First-principles data

Task: estimate the harmonic transition-state theory on rev-vdW-DF2 result for the reaction Rh(CH2CHCHCH2)(Cp)* → Rh(cyclo[CCHCHCHCH])(CH2CHCHCH2)* + H* on Rh(111) precovered with 1.9 (Cp) per nm² (simulation cell of 1.57 nm² in the surface plane) (remark: this method missed its lab check on clean surfaces' barriers; an adsorbate's ring lies on the surface, and has nearly left its metal; an adsorbed state may be short-lived; may be too fast, as any rise to the separated fragments isn't counted).
Answer: log10 k_fwd (s⁻¹) at 200 °C 8.4, log10 k_fwd (s⁻¹) at 300 °C 9.1 and log10 k_fwd (s⁻¹) at 400 °C 9.7

Task: estimate the CCSD(T) with measured sublimation enthalpies and rev-vdW-DF2's formation energy of the solid result for the reaction TaH3Cp2(g) + 4 SiHCl3(g) + 13/6 H2(g) → TaSi2(s) + 10/3 CH3CCH(g) + 2 SiCl2(g) + 8 HCl(g).
Answer: enthalpy of reaction at 298 K 12.42 eV

Task: estimate the r²SCAN+rVV10 result for the reaction Al-O + H2 → Al-H + H-O of one molecule with one Al-O bond in amorphous Zr2Al2O7 (at one 1.81 Å bond picked for a low product, with the attacked Al bonded to 5 O, and the leaving O to 2 Al and 1 Zr at angles of 104° and 136° to the bond, in the product) (remark: a learned potential made the glass; other bonds change too; the attacked bond doesn't fully break).
Answer: net charge on the attacked Al by Bader partitioning 2.48 e, Bader effective charge of the departing O atom -1.51 e, Bader effective charge of the attacking H atom from the molecule -0.69 e and AIM charge on the hydrogen atom being transferred 0.66 e

Task: estimate the r2SCAN result for Mo diffusion along the Si-terminated 3C-SiC(111)/Ir(111) coincidence interface (coincidence-site match of 4:3 surface cells, θ = 30°, SiC strain 1.9%, 1.9%) (remark: this method missed its lab check; an idealized interface).
Answer: activation enthalpy of diffusion in the [-101] direction, including any defect formation enthalpy 4.18 eV, activation enthalpy of diffusion in the [1-21] direction, including any defect formation enthalpy 4.18 eV, activation energy in the easiest direction minus the bulk value -0.45 eV and segregation-corrected activation energy difference, Qgb + E_seg − Q_bulk (easiest direction) -0.49 eV

Q: What does harmonic transition-state theory on optB88-vdW//rev-vdW-DF2 give for the reaction Hf(NH2)Cp2* → HfCp2(NH)* + H* on Hf/N-terminated HfN(100) (remark: the same calculation in rev-vdW-DF2 missed its lab check on barriers; an adsorbate's ring lies on the surface, and has nearly left its metal)?
A: The log10 of the reverse rate constant in s⁻¹ at 300 °C, per site at unit coverages is -1.5.

Task: estimate the RPBE//rev-vdW-DF2 result for the reaction Al(CH3)2Cl* → Al(CH3)Cl* + CH3* on Al/Sc-terminated Al3Sc(111) precovered with 2.5 (MeCp) per nm² (2.03 nm² cell) (remark: the surface itself rearranges; the layer rearranges into a higher form than its reference, and a lower one may exist; may include a further rebuilding of the surface; any barrier to entering the layer is left out).
Answer: apparent activation energy relative to the gas-phase reactant 1.30 eV

Task: estimate the DD-PBE0 on HSE06 geometries result for Hf-site Si neighboring O-site N in orthorhombic HfO2 [Pca2_1] (charge 0, spin 1/2, on the O site with 3 Hf at a mean 2.10 Å, about C1 symmetry, nucleus: Si with 4 O at 1.69 to 1.97 Å and 1 N at 1.83 Å, part of the defect, 1.83 Å from the atom with the most spin) (remark: this charge is never the stable one; the electron may be partly the host's own; the isotropic part lacks core polarization).
Answer: Fermi-contact hyperfine coupling a for silicon-29 40.4 MHz and ²⁹Si anisotropic hyperfine parameter b (with A∥ = a + 2b) 0.82 MHz

Q: What does r²SCAN+rVV10 give for the band of the umbrella of CH3 bonded to N (mixed with the antisymmetric deformation of CH3 bonded to Si and W; 2 modes per cell) at the reacting site after the step SiMe3(NMe2) → SiMe3* + NMe2* on bare W(110) (1.1 nm² cell) (remark: not checked against measurements; the product may have lower forms)?
A: The IIR per cell (E ⊥ surface) is 0.8 km/mol.